DFT results

F on O's site in amorphous In-Ga-Zn oxide (In:Ga:Zn = 1:1:2), at an O site originally bonded to Zn at 1.92 Å, Zn at 1.95 Å, In at 2.11 Å, Fermi level at the conduction band minimum, against ½F2 and ½O2 / HSE06 (relaxed in HSE06) (remark: a learned potential made the glass; not checked against measurements; one site in one model; includes a lasting rearrangement of the glass) / defect formation energy, q = -1 -0.42 eV